Simulation summary

* IrPS3Se in C2/m: rev-vdW-DF2 (remark: doubtful) electron effective mass 0.50 electron masses
* NbTe<sub>6</sub>Ti<sub>2</sub> in C2/m: HSE06 hybrid DFT density of states within about 0.4 eV of the Fermi level 0.425 states/eV per atom
* stannite CdCu<sub>2</sub>SnTe<sub>4</sub>, Mn<sub>Cd</sub> defect, 1 in every 4 substituted: PET-OMat-S (machine-learned potential) substitution energy 0.7 eV
* NbVO5 in Pnma, Ge substituting for O (site 3 of 4), 1 in 20: r2SCAN+rVV10 (remark: doubtful: differences from other cells or methods may come from unequal k-meshes, smearings or other settings) largest spin moment on one atom 1.425 μB
* Al<sub>3</sub>FeSi<sub>2</sub>Ti<sub>3</sub> in P-62m: DFT-LDA formation energy -0.6 eV per atom
* Mn<sub>3</sub>N<sub>2</sub> in R-3c, (0001) slab, 9.1 Å thick: MS-B86bl (remark: doubtful: it includes the strain energy of another functional's geometry) surface energy 0.9 J/m²
* Nb<sub>2</sub>S<sub>9</sub> in P-1: r2SCAN+rVV10 computed widest gap near the Fermi level 1.332 eV, computed gap between filled and empty levels 1.332 eV
* In<sub>2</sub>Mg<sub>3</sub>Pd<sub>4</sub> in P-3m1, neutral Mg<sub>In</sub> defect, 36-atom supercell: r2SCAN meta-GGA density of states within about 0.4 eV of the Fermi level 0.354 states/eV per atom